Computed values

We ran MACE-MPA-0 (machine-learned potential) on Co6MnMo (P-6m2) and found that its c44 is 83.19 GPa, its Hill-averaged Poisson ratio is 0.267, its polycrystalline longitudinal elastic wave velocity vl is 5.847 km s⁻¹, its polycrystalline transverse sound velocity is 3.297 km s⁻¹ and its θD from elastic constants is 484.9 K.
When ZnCu2Hf (P4/mmm) is calculated with r2SCAN meta-GGA, the c44 is 73.69 GPa.
When PdV2Si2 (P4/mbm) is calculated with SevenNet-l3i5 (machine-learned potential), the c44 is 119.4 GPa, the Hill-averaged Poisson ratio is 0.331, the polycrystalline longitudinal elastic wave velocity vl is 6.580 km s⁻¹, the polycrystalline transverse sound velocity is 3.311 km s⁻¹ and the θD from elastic constants is 463.0 K.
We ran r2SCAN meta-GGA on Bi2YbO4I (P4/mmm) and found that its c44 is 17.42 GPa, its Hill-averaged Poisson ratio is 0.265, its polycrystalline longitudinal elastic wave velocity vl is 3.101 km s⁻¹, its polycrystalline transverse sound velocity is 1.753 km s⁻¹ and its θD from elastic constants is 219.5 K.
We ran PET-MAD-S 1.6 (machine-learned potential) on Sr5PbSe6 (P-31m) (on the lattice of Sr5PbTe6) and found that its c44 is 10.95 GPa, its Hill-averaged Poisson ratio is 0.143, its polycrystalline longitudinal elastic wave velocity vl is 3.053 km s⁻¹, its polycrystalline transverse sound velocity is 1.970 km s⁻¹ and its θD from elastic constants is 192.5 K.
We ran EAM (force field) on AgNi8 (I4/mmm) and found that its c44 is 94.87 GPa, its Hill-averaged Poisson ratio is 0.309, its polycrystalline longitudinal elastic wave velocity vl is 5.051 km s⁻¹, its polycrystalline transverse sound velocity is 2.658 km s⁻¹ and its θD from elastic constants is 389.7 K.
When InGa2AlSb4 (I-4) is calculated with MACE-MPA-0 (machine-learned potential), the c44 is 32.62 GPa, the Hill-averaged Poisson ratio is 0.291, the Vickers hardness HV from an empirical formula is 3.526 GPa, the polycrystalline longitudinal elastic wave velocity vl is 3.940 km s⁻¹, the polycrystalline transverse sound velocity is 2.140 km s⁻¹ and the θD from elastic constants is 225.6 K.
When MoLi2Se4 (Fd-3m) is calculated with vdW-DF-C09, the c44 is 13.20 GPa, the Hill-averaged Poisson ratio is 0.283, the polycrystalline longitudinal elastic wave velocity vl is 3.399 km s⁻¹, the polycrystalline transverse sound velocity is 1.871 km s⁻¹ and the θD from elastic constants is 218.4 K.
When BiAu2Ba4P (Pmmm) is calculated with MACE-MPA-0 (machine-learned potential), the c44 is 10.37 GPa, the Hill-averaged Poisson ratio is 0.283, the polycrystalline longitudinal elastic wave velocity vl is 2.478 km s⁻¹, the polycrystalline transverse sound velocity is 1.364 km s⁻¹ and the θD from elastic constants is 139.2 K.
When SrBaPBr (R3m) is calculated with PET-OMat-S (machine-learned potential), the c44 is 13.88 GPa, the Hill-averaged Poisson ratio is 0.255, the polycrystalline longitudinal elastic wave velocity vl is 3.465 km s⁻¹, the polycrystalline transverse sound velocity is 1.987 km s⁻¹ and the θD from elastic constants is 200.2 K.
When Rb2NaMnH6 (P-3m1) is calculated with SevenNet-0 (machine-learned potential), the c44 is 6.10 GPa, the Hill-averaged Poisson ratio is 0.208, the polycrystalline longitudinal elastic wave velocity vl is 2.849 km s⁻¹, the polycrystalline transverse sound velocity is 1.729 km s⁻¹ and the θD from elastic constants is 216.7 K.
We ran MACE-MPA-0+D3(BJ) (machine-learned potential) on MgHg3CdTe5 (R3m) and found that its c44 is 10.29 GPa, its Hill-averaged Poisson ratio is 0.355, its polycrystalline longitudinal elastic wave velocity vl is 2.883 km s⁻¹, its polycrystalline transverse sound velocity is 1.368 km s⁻¹ and its θD from elastic constants is 140.2 K.
When SnMgLi2Se4 (I-4) is calculated with MACE-MPA-0 (machine-learned potential), the c44 is 20.67 GPa, the Hill-averaged Poisson ratio is 0.283, the polycrystalline longitudinal elastic wave velocity vl is 3.497 km s⁻¹, the polycrystalline transverse sound velocity is 1.925 km s⁻¹ and the θD from elastic constants is 214.2 K.
When SnSr2BaO (P4/mmm) is calculated with MACE-MPA-0+D3(BJ) (machine-learned potential), the c44 is 32.27 GPa, the Hill-averaged Poisson ratio is 0.209, the polycrystalline longitudinal elastic wave velocity vl is 4.232 km s⁻¹, the polycrystalline transverse sound velocity is 2.568 km s⁻¹ and the θD from elastic constants is 276.0 K.
When Mg4Pt2PdIn (R-3m) is calculated with PET-OMat-S (machine-learned potential), the c44 is 24.77 GPa, the Hill-averaged Poisson ratio is 0.366, the polycrystalline longitudinal elastic wave velocity vl is 3.830 km s⁻¹, the polycrystalline transverse sound velocity is 1.763 km s⁻¹ and the θD from elastic constants is 228.6 K.
When CuCoP (F-43m) is calculated with optPBE-vdW, the c44 is 57.44 GPa, the Hill-averaged Poisson ratio is 0.354, the polycrystalline longitudinal elastic wave velocity vl is 5.770 km s⁻¹, the polycrystalline transverse sound velocity is 2.744 km s⁻¹ and the θD from elastic constants is 393.8 K.